[transition-state theory on HSE06-D3(BJ)//r2SCAN+rVV10] a-SiO2 with a surface OH coverage of 4.1 per nm², MoOCl4 adsorbed on a full inhibitor layer of trimethoxy(propyl)silane (bound by Si(nPr)(OMe)3 + H* → SiC5H13O2* + CH4O; 2.8 per nm²), less one molecule per cell,, 1.45 nm² periodic slab, gas held at 10 Pa (remark: not checked against measurements; one patch of a glass that a learned potential made; the slab has a lower form; with estimated vibrations): base-10 logarithm of the equilibrium fractional coverage of the intact adsorbate at 400 °C, without reactions = -5.4